Calculated properties

zinc nitride ZnN₆ in C2, at p = 2 GPa | DFT-PBEsol | E_onset (α = 10 μm⁻¹) 3.775 eV | spectral reflectance at 589 nm 14.51 % | RI at 589 nm 2.231 | extinction coefficient k at 589 nm 0.000 | RI at 193 nm 0.883 | extinction coefficient k at 193 nm 1.826
cubic dipotassium hexachlororhenate | DFT-PBEsol (remark: not the ground state) | E_onset (α = 10 μm⁻¹) 2.790 eV | spectral reflectance at 589 nm 14.37 % | RI at 589 nm 2.221 | extinction coefficient k at 589 nm 0.000 | RI at 193 nm 1.957 | extinction coefficient k at 193 nm 0.576
TiSn2S2Se4 in P3m1, at 3 GPa | HSEsol | E_onset (α = 10 μm⁻¹) 1.679 eV | spectral reflectance at 589 nm 35.02 % | RI at 589 nm 3.682 | extinction coefficient k at 589 nm 0.862 | RI at 193 nm 2.310 | extinction coefficient k at 193 nm 2.092
SnZn₃Si₂O₈ in C2/m | DFT-PBEsol | E_onset (α = 10 μm⁻¹) 2.598 eV | spectral reflectance at 589 nm 15.56 % | RI at 589 nm 2.303 | extinction coefficient k at 589 nm 0.000 | RI at 193 nm 2.015 | extinction coefficient k at 193 nm 0.763
krypton in R3̄m | HSE06+D3 | E_onset (α = 10 μm⁻¹) 9.230 eV | spectral reflectance at 589 nm 2.226 % | RI at 589 nm 1.351 | extinction coefficient k at 589 nm 0.000 | RI at 193 nm 1.428 | extinction coefficient k at 193 nm 0.000; vs observed: Kr (solid, Fm-3m): refractive index = 1.346 (at 546.1 nm, solid at the triple point)
magnesium zinc sulfide MgZn₅S₆ in C222, -3% uniaxial strain parallel to [001] | mBJ | E_onset (α = 10 μm⁻¹) 5.096 eV | spectral reflectance at 589 nm 13.59 % | RI at 589 nm 2.167 | extinction coefficient k at 589 nm 0.000 | RI at 193 nm 3.041 | extinction coefficient k at 193 nm 0.765
chalcopyrite copper aluminium disulphide, biaxially strained by -1% in the (110) plane | DFT (r2SCAN) | E_onset (α = 10 μm⁻¹) 3.444 eV | spectral reflectance at 589 nm 20.74 % | RI at 589 nm 2.672 | extinction coefficient k at 589 nm 0.000 | RI at 193 nm 2.658 | extinction coefficient k at 193 nm 1.004; vs observed: unstrained CuAlS2 (chalcopyrite, I-42d): refractive index = 2.4
PtSnSSe₃ in Cm | LAK | E_onset (α = 10 μm⁻¹) 1.743 eV | spectral reflectance at 589 nm 37.41 % | RI at 589 nm 3.753 | extinction coefficient k at 589 nm 1.181 | RI at 193 nm 2.284 | extinction coefficient k at 193 nm 1.898
Al₇N₃Sb₂As₂ in P1, using the Ga₇N₃Sb₂As₂ cell parameters | DFT (r2SCAN) | E_onset (α = 10 μm⁻¹) 1.986 eV | spectral reflectance at 589 nm 35.32 % | RI at 589 nm 3.827 | extinction coefficient k at 589 nm 0.606 | RI at 193 nm 1.752 | extinction coefficient k at 193 nm 2.267
MgZnBiSbN4 in Pc | DSH | E_onset (α = 10 μm⁻¹) 2.471 eV | spectral reflectance at 589 nm 26.92 % | RI at 589 nm 3.157 | extinction coefficient k at 589 nm 0.000 | RI at 193 nm 2.190 | extinction coefficient k at 193 nm 1.492
cadmium zinc sulfide Cd₄ZnS₅ in I4̄m2, biaxially strained by -0.8% in the (001) plane | DFT (r2SCAN) | E_onset (α = 10 μm⁻¹) 3.191 eV | spectral reflectance at 589 nm 19.66 % | RI at 589 nm 2.564 | RI at 193 nm 2.392 | extinction coefficient k at 193 nm 1.746
Ga₇P₂As₃Sb₂ in Cm | r2SCAN+rVV10 | E_onset (α = 10 μm⁻¹) 2.097 eV | spectral reflectance at 589 nm 39.06 % | RI at 589 nm 4.276 | extinction coefficient k at 589 nm 0.478 | RI at 193 nm 1.201 | extinction coefficient k at 193 nm 2.667
hafnium zirconium oxide HfZrO₆ in Pm | r2SCAN+D3(BJ) | E_onset (α = 10 μm⁻¹) 6.046 eV | spectral reflectance at 589 nm 12.25 % | RI at 589 nm 2.077 | extinction coefficient k at 589 nm 0.000 | RI at 193 nm 2.853 | extinction coefficient k at 193 nm 0.352
β-germanium(II) telluride | TASK | E_onset (α = 10 μm⁻¹) 0.508 eV | spectral reflectance at 589 nm 77.52 % | RI at 589 nm 3.231 | extinction coefficient k at 589 nm 6.292 | RI at 193 nm 0.554 | extinction coefficient k at 193 nm 0.960; vs observed: GeTe (R3m): refractive index = 6 (polycrystal, 298 K, zero-frequency limit, electronic part only)
strontium hafnium titanium oxide Sr₂HfTiO₆ in P4/mmm | DFT (r2SCAN) | E_onset (α = 10 μm⁻¹) 3.605 eV | spectral reflectance at 589 nm 15.24 % | RI at 589 nm 2.281 | extinction coefficient k at 589 nm 0.000 | RI at 193 nm 2.186 | extinction coefficient k at 193 nm 0.479
MgZnSi2O6 in P3m1, on the lattice of CdZnSi2O6 | DFT (r2SCAN) | E_onset (α = 10 μm⁻¹) 3.628 eV | spectral reflectance at 589 nm 11.31 % | RI at 589 nm 2.013 | extinction coefficient k at 589 nm 0.026 | RI at 193 nm 1.924 | extinction coefficient k at 193 nm 0.451